Computed values

Within r2SCAN+D4, the (11$\bar{2}$0) surface of ordered Ga$_{0.75}$Al$_{0.25}$N (space group R3m) (film thickness 6.3 Å) is found to have a γ$_{surf}$ of 2.35 J/m².